DFT results

* NaFeS2 (I-42d), on the lattice of AgFeS2: hybrid DFT (HSE06) net magnetic moment μ 0.00 Bohr magnetons per atom